DFT-r2SCAN gives antiperovskite Mn3PtN a magnitude of the N quadrupole coupling constant of 0.454 MHz and a N NQR frequency ν_NQR (highest line) of 0.340 MHz.
DFT-r2SCAN predicts that SrAl2TiO6 (C2/c) has an effective mass of holes at 7° to the ab-plane normal of 6.2 m_e, a mh* (7° from a) of 12 m_e and a hole effective mass along [010] of 22 m_e.
DFT-r2SCAN predicts that HfAuGa (F-43m, cubic) has a rigidity modulus of 57.8 GPa, an elastic modulus (E) of 152 GPa, a Poisson ratio (ν) of 0.31, a mass per unit volume of 12.3 g/cm³, a bulk modulus of 137 GPa and a universal anisotropy index A^U of 0.62.
DFT-r2SCAN predicts that Cu3GeSe4 (I-42m, tetragonal) has an average net Bader charge per Cu atom of 0.46 e, an average net Bader charge per Ge atom of 0.94 e and an average net Bader charge per Se atom of -0.58 e.
DFT-r2SCAN predicts that Ti5TaNb2 (Cm, monoclinic) has an unscreened Drude plasma energy of 4.18 eV, a minimum principal-axis bare plasma energy ħω_p,min of 4.06 eV, a lowest bulk plasmon energy of 10.21 eV, a plasmonic figure of merit −ε′/ε″ at 633 nm of 0.05, a solar energy absorption of an opaque layer of 37 % and a light transmittance τv of a 10 nm layer of 22 %.
r²SCAN+rVV10 predicts that SiTe (Cmc21, orthorhombic) has a conduction-band mass along the layers of 0.23 m_e, an electron density-of-states effective mass of 0.53 m_e, an effective density of states in the conduction band at 300 K of 9.8e+18 cm^-3, an energy separation to the next conduction band of 0.92 eV, a valence-band hole effective mass of 0.66 m_e and an in-plane hole effective mass of 0.54 m_e.
DFT-r2SCAN predicts that Sr4Cu3Si (Pmm2) has a Vzz(Si) of 2.71 ×10²¹ V/m² and a Si quadrupolar asymmetry parameter ηQ of 0.14.
r²SCAN+rVV10 gives RbK2InSb2 (Ibam, orthorhombic) a formation energy relative to the convex hull of 24 meV per atom, an E_coh of 2.37 eV/atom, a mass per unit volume of 3.53 g/cm³ and a formation energy per atom including spin-orbit coupling of -0.551 eV/atom.
DFT-r2SCAN gives Ca2MgIr2In3 (Cm, monoclinic) a 5d orbital population per Ir atom (occupied states) of 8.5, a DOS-weighted average of E − EF over occupied Ir 5d states of -2.11 eV, a 5s orbital population per In atom (occupied states) of 1.3, a DOS-weighted average of E − EF over occupied In 5s states of -5.74 eV, a 5p orbital population per In atom (occupied states) of 2.4 and a DOS-weighted average of E − EF over occupied In 5p states of -2.76 eV.
DFT-r2SCAN predicts that ScNiZnIn (F-43m) has a volume per atom of 16.2 Å³ per atom.
DFT-HSE06 predicts that TlInVBr6 (P-31c, trigonal) has a calculated min. direct gap of 2.61 eV and a calculated band gap with SOC of 2.53 eV.
DFT-r2SCAN gives ScZr2Ru4Ga (R-3m, rhombohedral) a wavelength of the dip in reflectivity of 650 nm and a reflectance at the dip of 42 %.
r²SCAN shifted to the HSE06 gap gives KSb(CO3)2 (C2/c, monoclinic) a long-wavelength refractive index of 1.69, an electronic contribution to the dielectric constant of 2.85, a refractive index at 589 nm of 1.72, a long-wavelength Δn of 0.104, an optical anisotropy Δn (589 nm) of 0.108 and an Abbe no. of 37.
r²SCAN+rVV10 gives RbLiZnCl4 (P21/m, monoclinic) a ΔEf of -1.89 eV/atom.
DFT-r2SCAN predicts that WCrAl2 (P4mm, tetragonal) has an elastic stiffness C11 of 322 GPa, an elastic stiffness C12 of 114 GPa, an elastic stiffness C13 of 134 GPa, an elastic stiffness C33 of 259 GPa, an elastic stiffness C44 of 156 GPa and an elastic stiffness C66 of 134 GPa.
DFT-r2SCAN predicts that ThIr2Ge2 (P4/nmm, tetragonal) has a calculated band gap with SOC of 0.00 eV.
r²SCAN+rVV10 predicts that Cs6PoCl4 (Cmcm, orthorhombic) has a calculated min. direct gap of 1.92 eV and a calculated band gap with SOC of 1.53 eV.
DFT-r2SCAN gives YAgGa2 (Pnma, orthorhombic) a calculated energy gap of 0.00 eV.
r²SCAN+rVV10 predicts that MgTc2O8 (P-3m1, trigonal) has a 4d orbital population per Tc atom (occupied states) of 4.2, an occupied Tc 4d band centre relative to the VBM of -4.24 eV, a 2p orbital population per O atom (occupied states) of 4.7 and an occupied O 2p band centre relative to the VBM of -1.87 eV.
DFT-r2SCAN gives YbAmO4 (R-3m, rhombohedral) a plasma energy ħω_p of 1.70 eV, a vF,rms of 2.25 ×10⁵ m/s, a ρλ of 40.0 ×10⁻¹⁶ Ω m², a minimum plasma energy ħω_p of 0.44 eV, a largest intraband plasma frequency of 2.06 eV and a ρ × λ (best axis) of 27.3 ×10⁻¹⁶ Ω m².
DFT-r2SCAN predicts that Y6Cu5Ga (Cmmm, orthorhombic) has an average Bader volume per Y atom of 16.8 Å³, an average Bader volume per Cu atom of 25.0 Å³ and an average Bader volume per Ga atom of 28.2 Å³.
r²SCAN+U predicts that Ba3Cr2O8 (Cc, monoclinic) has a B0 of 79 GPa.
r²SCAN+U gives Bi2MgMnO6 (P21/c) an effective mass of holes at 8° to the ab-plane normal of 0.75 m_e, a hole effective mass along [010] of 2.2 m_e and a mh* (8° from a) of 2.5 m_e.
r²SCAN+rVV10 predicts that CaY2Se4 (Imma, orthorhombic) has an elastic stiffness C44 of 25.9 GPa, an elastic stiffness C55 of 27.5 GPa and an elastic stiffness C66 of 38.6 GPa.